{"compound": "Ge2Si3", "space_group": "R-3m, rhombohedral", "method": "r2SCAN", "average volume per atom [Å³ per atom]": 21.1}
{"compound": "CaSiF6 (calcium hexafluorosilicate)", "space_group": "Fm-3m, cubic", "method": "PBEsol", "average volume per atom [Å³ per atom]": 15.2}